Simulation summary

crystal  case  theory  remark  ¹¹⁵In hyperfine tensor average (A$_{xx}$ + A$_{yy}$ + A$_{zz}$)/3 [MHz]  ¹¹⁵In hyperfine coupling tensor principal component (smallest in magnitude) [MHz]  ¹¹⁵In hyperfine coupling tensor principal component (intermediate in magnitude) [MHz]  principal value of A(¹¹⁵In) with the largest magnitude [MHz]
low-density a-InGaZnO$_{4}$ (ρ = 4.75 g/cm³)  In atom (neighbours O at 2.05, 2.11, 2.12, 2.16 and 2.23 Å; nearest metal In at 3.28 Å; 4.94 Å from the defect) at an O vacancy (charge +1; the missing O was bonded to 1 In and 2 Zn; nearest metals In at 1.9 Å, Zn at 2.4 Å, Zn at 2.7 Å, Ga at 3.2 Å and Ga at 3.4 Å)  HSE06 on r2SCAN geometries  not checked against measurements; a learned potential made the glass; this method's Ga and In couplings were 30 to 70% too small in two measured radicals; the isotropic part lacks core polarization; this form is never the stable one in HSE06  164  163  164  166